Simulation summary

PBEsol run on ordered ZnSe0.5Te0.5 in R3m, rhombohedral, under biaxial strain of +3% in the (0001) plane finished: E(ε) − E(0) = 13.51 meV atom⁻¹, direction-averaged in-plane stress σip (positive for tension) = 3.081 GPa
r2SCAN+D3(BJ) run on AgHS in Aem2, orthorhombic, under biaxial strain of +0.75% in the (100) plane finished: E(ε) − E(0) = 0.054 meV atom⁻¹, direction-averaged in-plane stress σip (positive for tension) = 0.070 GPa
r2SCAN+rVV10 run on epsilon-MoO3, +1.5% uniaxial deformation along [001], cell otherwise fixed finished: E(ε) − E(0) = 0.389 meV atom⁻¹, σ_uniaxial (tensile > 0) = 0.623 GPa
r²SCAN run on hexagonal CrSi2, uniaxially strained by -1.2% along [0001] finished: E(ε) − E(0) = 2.206 meV atom⁻¹, σ_uniaxial (tensile > 0) = -5.136 GPa
SevenNet-0 (machine-learned potential) run on ordered Sc0.5In0.5WN3 in Pm, monoclinic, under biaxial strain of -1% in the (100) plane finished: E(ε) − E(0) = 1.152 meV atom⁻¹, direction-averaged in-plane stress σip (positive for tension) = -1.286 GPa
r2SCAN+SOC run on CsPbTlCl6 in P312, trigonal, under biaxial strain of +2% in the (11-20) plane finished: E(ε) − E(0) = 0.800 meV atom⁻¹, direction-averaged in-plane stress σip (positive for tension) = 0.178 GPa
PBEsol+D3 run on HgTe in F-43m, +2% uniaxial strain along [111] finished: E(ε) − E(0) = 2.126 meV atom⁻¹, σ_uniaxial (tensile > 0) = 1.063 GPa
rigid-ion Morse (force field) run on MgO in Fm-3m, -0.8% uniaxial strain along [110] finished: E(ε) − E(0) = 0.495 meV atom⁻¹, σ_uniaxial (tensile > 0) = -2.092 GPa